formula  symmetry  theory  enthalpy of formation [eV atom⁻¹]
Na4CoO4  #114  DFT-r2SCAN  -1.48